First-principles data

[ωB97M-V with measured sublimation enthalpies and rev-vdW-DF2's formation energy of the solid] reaction Ni(iPr-dad)2(g) + 2 SiH3N(CH3)2(g) → NiSi2(s) + 2 iPr-dad(g) + 2 CH3CN(g) + 6 H2(g), iPr-dad: 1,4-diisopropyl-1,4-diazabutadiene (remark: this method missed its lab check): ΔH_rxn(298 K) = 1.68 eV
[transition-state theory with Eckart tunneling on ωB97M-V//ωB97X-D3(BJ)] the gas-phase abstraction Ru(EtCp)(dmpd) + F → Ru(cyclo[C(CHCH3)CHCHCHCH])(dmpd) + HF, dmpd: 2,4-dimethylpentadienyl (remark: not checked against measurements; in ωB97M-V at 300 °C it's limited by collisions, so only an upper bound; overstated, as the saddle lies below the reactants): log10 k at 100 °C (high-pressure limit, k in cm³ molecule⁻¹ s⁻¹) = -9.3, log10 k at 200 °C (high-pressure limit, k in cm³ molecule⁻¹ s⁻¹) = -9.2, log10 k at 300 °C (high-pressure limit, k in cm³ molecule⁻¹ s⁻¹) = -9.2, log10 k at 400 °C (high-pressure limit, k in cm³ molecule⁻¹ s⁻¹) = -9.2
[DFT-r2SCAN] TiSi2 (space group Fddd), C54 structure, axes b < a < c, in uniaxial strain normal to (010), lateral lattice held: energy relative to the unstrained structure at 1.2% tensile strain = 2.1 meV/atom, energy relative to the unstrained structure at 3% tensile strain = 12.4 meV/atom, energy relative to the unstrained structure at 6% tensile strain = 46.1 meV/atom, energy relative to the unstrained structure at 9% tensile strain = 96.0 meV/atom, energy relative to the unstrained structure at 12% tensile strain = 158.2 meV/atom, energy relative to the unstrained structure at 15% tensile strain = 229.3 meV/atom
[rev-vdW-DF2] (111) face of bare rhodium, ordered monolayer of the alcohol C18H38O (R-OH → RO* + ½ H2, R = octadecyl), 5.36 molecules per nm², 1 per cell (remark: this kind of calculation missed its lab check): monolayer thickness d between the uppermost atoms of the uncoated substrate and of the molecules, neglecting H = 24.1 angstrom
[r2SCAN+rVV10] hydroxylated (101) face of α-cristobalite SiO2 with 4.9 OH nm⁻² present as single silanols, band of the bend of OH bonded to Si (mixed with the Si-O stretch of OH bonded to Si; motion of the slab's own bonds; 5 modes per cell) at the reacting site after the step O-SiMe3* + Si2Cl6 → O-Si(SiCl3)Cl2* + SiMe3Cl (earlier: SiMe3(NMe2) binds at O-H and loses NMe2 as HNMe2; SiCl3 = trichlorosilyl), 1.6 nm² cell (remark: such values missed their lab check in r2SCAN+rVV10; the product may have lower forms): lowest harmonic frequency in the band = 850 cm⁻¹, ω_harm (highest mode of the band) = 902 cm⁻¹, harmonic vibrational wavenumber for light polarised along the surface normal = 898 cm⁻¹, ν̃_harm for in-plane polarised light = 866 cm⁻¹
[r2SCAN with half a core hole] amorphous Ga2O3, O atom (neighbours Ga at 1.85 Å (which has 4 O), Ga at 1.94 Å (5 O), Ga at 2.05 Å (5 O); 2.5 Å from the defect) at an O vacancy (charge +2; the missing O was bonded to 3 Ga; nearest metals Ga at 2.2 Å, Ga at 2.5 Å, Ga at 2.5 Å, Ga at 3.0 Å and Ga at 3.6 Å) (remark: such values missed their lab check; a learned potential made the glass): chemical shift of the O K absorption edge onset vs. the same atom with the defect absent = -0.77 eV, E_centroid(with defect) − E_centroid(without defect) for the same atom's O K-edge absorption = -0.39 eV
[ωB97M-V/SMD//B3LYP-D4] aqueous cleavage of the Si-O bond of Si(OH)3-OAs(OH)2 (a cluster model of arsenic-doped oxide) by HF2⁻ with NH4⁺, 3 further explicit waters, etchant at 1 mol/L, its parts already together, associative path (remark: this method missed its lab check; the change with temperature is unreliable): Gibbs free energy barrier at 80 °C (largest rise from the reactants or any preceding minimum) = 58.0 kJ/mol, log₁₀(k_TST/s⁻¹) per bond (80 °C, [preassociated etchant] = 1 M) = 4.3
[PBEsol on HSE06 geometries] zinc-blende GaP (space group F-43m), Cd on Ga's site next to O on P's site, charge -1, spin 1/2, about C3v symmetry, nucleus: P with 4 Ga at 2.36 to 2.40 Å, 2.4 Å from the atom with the most spin, mean of 6 alike (remark: this charge is never the stable one; probably depends on the cell's size): net spin within the atom's Voronoi cell = 0.024 electrons
[DFT-HSE06] alpha-Al2O3 (space group R-3c), Ca on Al's site next to a vacancy of Al, charge -3, spin 1/2, about C1 symmetry, nucleus: O with 4 Al at 1.87 to 2.05 Å, 2.74 Å from the atom with the most spin: principal component of A(¹⁷O) with the smallest absolute value = -0.62 MHz, ¹⁷O principal hyperfine coupling constant (middle by magnitude) = -0.69 MHz, largest-magnitude principal value of the ¹⁷O hyperfine tensor = -17.3 MHz, core-polarisation term of the isotropic ¹⁷O HFCC = 4.39 MHz
[LAK on r2SCAN geometries] amorphous mixed oxide of indium, gallium and zinc in the atomic proportions 3:2:1, O atom (of a hydroxyl; neighbours Ga at 2.10 Å (which has 5 O), In at 2.14 Å (5 O), In at 2.33 Å (6 O); H at 0.973 Å; 0.97 Å from the defect) at interstitial H (charge -1; as a hydroxyl; nearest metals Ga at 2.6 Å, In at 2.7 Å, In at 2.8 Å, In at 3.0 Å and In at 3.4 Å) (remark: such values missed their lab check; a learned potential made the glass; it may ionize in a larger cell; metals trap two of the electrons, and in HSE06 such forms are almost never as stable as charge +1): C_Q (e²qQ/h) of ¹⁷O = -6.76 MHz, electric-field-gradient (EFG) asymmetry η = 0.40
[r2SCAN on rescaled RPBE geometries] Co (space group P63/mmc, #194), interstitial C diffusion, ferromagnetic (remark: the same calculation in RPBE missed its lab check on diffusivities; this functional tends to overestimate metals' moments): E_m (3D diffusion, without ZPE) = 1.84 eV, ZPE-corrected 3D migration barrier (ZPE from RPBE) = 1.81 eV
[ωB97X-D3(BJ)] gaseous TeH(NEt2)⁺, doublet, cation of: (diethylamido)hydridotellurium (remark: the ion is at best metastable): Te partial atomic charge (Hirshfeld) = 0.51 e, Hirshfeld charge on the terminal H atom bonded to the central Te = 0.05 e, Hirshfeld charge on the NEt2 ligand = 0.44 e, unpaired spin population on tellurium from Hirshfeld analysis = 0.42, Hirshfeld spin population of the monatomic H ligand on the central Te = 0.01, spin population on the NEt₂ group from Hirshfeld partitioning = 0.57
[PBEsol on r2SCAN+rVV10 geometries] tetragonal PbZr0.5Ti0.5O3(001) thin film (space group P4mm) with vanadium (001) top and bottom electrodes shorted together, 17 cation planes thick, ending in (Zr,Ti)O2, ordered alloy, bcc V strained to fit the film, abrupt single-domain model (remark: not checked against measurements; the electrode is strained by up to 5.3%; carriers spilled into the film in r2SCAN+rVV10, so barriers and fields reflect a pinned band edge, not the interface): out-of-plane E-field in the film (negative if depolarizing) = -0.7 MV/cm
[r2SCAN+rVV10] amorphous InGaZnO4, reaction In-O + H2 → In-H + H-O of one molecule with one In-O bond, at one 2.2 Å bond picked for a low transition state, with the attacked In bonded to 5 O, and the leaving O to 2 Zn and 2 In at angles of 103°, 104° and 105° to the bond, with the molecule beside it, before it reacts (remark: a learned potential made the glass; other bonds change too): distance between the attacked In and the leaving O = 3.77 angstrom, r(In_attacked–H_mol) for the molecule's attacking atom = 2.22 angstrom, distance between the attacking H of the molecule and the transferred H = 0.76 angstrom, d(O_leaving–H_transferred) = 1.94 angstrom
[LAK on r2SCAN geometries] amorphous In-Ga oxide (In:Ga = 1:5), O atom (bonded to 3 Ga at 1.83 to 2.02 Å), defect-free, quenched sample 8 (remark: such values missed their lab check; a learned potential made the glass): C_Q (e²qQ/h) of ¹⁷O = 4.88 MHz
[DD-r2SCAN] hexagonal GeO2, F replacing O (F_O), net spin 0 μB at charge +1 and 1 μB at charge 0 (remark: one charge is never the lowest (negative U); from an extrapolated curve; such values missed their lab check): E_rel (q = 0, from the q = +1 geometry) = 2.32 eV
[r2SCAN with a full core hole] amorphous-phase In2O3, O atom (neighbours In at 2.10 Å (which has 5 O), In at 2.20 Å (5 O), In at 2.22 Å (6 O), In at 2.23 Å (6 O)), defect-free, quenched sample 7, 1 eV broadening, energy scale calibrated to ZnO's measured peak (remark: such values missed their lab check; a learned potential made the glass): oxygen K-edge XAS onset (0.25 Mb cross-section threshold) = 531.45 eV, absorption-weighted mean photon energy ⟨E⟩ at the O K edge from 528 to 548 eV = 538.35 eV, X-ray absorption peak energy E_p (O K edge, 1st of 4 peaks) = 533.2 eV, hν at the 2nd of 4 O K-edge absorption maxima = 537.1 eV, O K-edge XANES peak position (peak 3 of 4) = 540.9 eV, position of the 4th of 4 absorption peaks at the O K edge = 543.4 eV
[LAK on r2SCAN geometries] amorphous In-Ga-Zn oxide (In:Ga:Zn = 5:1:3), O atom (bonded to 2 In and 2 Zn; 3.22 Å from the defect) at an O vacancy holding one H (charge +1; as H on metal; the missing O was bonded to 1 In, 1 Ga and 1 Zn; nearest metals Ga at 1.7 Å, Zn at 1.8 Å, In at 2.3 Å, Zn at 3.4 Å and In at 3.5 Å) (remark: such values missed their lab check; a learned potential made the glass): C_Q (e²qQ/h) of ¹⁷O = 2.98 MHz
[DFT-HSE06] one H sitting in an O vacancy of amorphous In-Si oxide having In:Si = 14:1 (remark: a learned potential made the glass; not checked against measurements; the RPA puts such levels lower in energy; some of its traps are shallow in r2SCAN, and may ionise in a larger cell; leaves out sites that trap nothing; at some sites another trap is over 1 eV lower): site-to-site variation (standard deviation) of the +1/-1 defect level = 0.39 eV, site-to-site standard deviation of the +1/-1 thermodynamic transition level, allowing any energy-lowering hop in each charge state = 0.45 eV
[optB88-vdW on rev-vdW-DF2 geometries] (111) face of bare iridium, ordered monolayer of the phosphonic acid C12H27O3P (R-PO(OH)2 → RPO3* + H2, R = dodecyl), 3.93 molecules per nm², 1 per cell (remark: not checked against measurements; noisy by about 0.05 eV): substrate work function before coating = 5.77 eV
[rev-vdW-DF2 with HSE06 band edges] indium aluminum phosphide InAl3P4 (space group P-43m, #215), I replacing P (I_P), an ordered alloy, with the pure elements as reservoirs (remark: not converged with the cell's size; not checked against measurements): defect formation energy E^f for a mid-gap Fermi level = 1.91 eV, stable charge state q at midgap E_F = 2 e
[r2SCAN on HSE06 geometries] hafnium zirconium oxide HfZrO4 (space group Pc, #7), Ga-Ta pair (Ga_Hf–Ta_Hf), polar orthorhombic phase, Hf and Zr in alternate (001) planes, charge +1, spin 1/2, about C1 symmetry (remark: a lower, rearranged state exists): net unpaired spin on all gallium atoms combined = -0.01 electrons, net unpaired spin on all hafnium atoms combined = -0.01 electrons, net unpaired spin on all oxygen atoms combined = 1.03 electrons, net unpaired spin on all tantalum atoms combined = 0.00 electrons, net unpaired spin on all zirconium atoms combined = -0.02 electrons
[optB86b-vdW on r2SCAN geometries] tungsten carbide WC (space group P-6m2, #187), Ta replacing W (Ta_W), rich limits set by the pure elements or spontaneous vacancies, ignoring other compounds (remark: not checked against measurements): heat of solution of bulk tantalum at the W-rich limit = -0.16 eV, heat of solution of bulk tantalum at the C-rich limit = -0.65 eV
[r2SCAN on HSE06 geometries] monoclinic HfO2, In-N pair (In_Hf–N_O), charge +1, spin 1/2, on the O site with 3 Hf at a mean 2.08 Å, about C1 symmetry, nucleus: Hf with 7 O at 2.05 to 2.27 Å, 3.08 Å from the atom with the most spin: net spin within the atom's Voronoi cell = 0.006 electrons